Calculated properties

Crystal & System & Theory & Remark & Migration barrier into a neighboring Hf vacancy [eV] \\
\hline
B on Hf's site in amorphous Hf41Si11N48 & mean over sites & r2SCAN & not checked against measurements; a learned potential made the glass; sites were chosen for an easy hop of the host's atom & 1.41 \\